Computed values

- Pt2S3Te (P3m1): vdW-DF-C09 mean density of states in a window of roughly ±0.4 eV centred on EF 0.257 states/eV per atom
- ScAlN2 (P4/mmm), (110) surface, 6.4 Å film: PBE surface formation energy 0.99 J/m²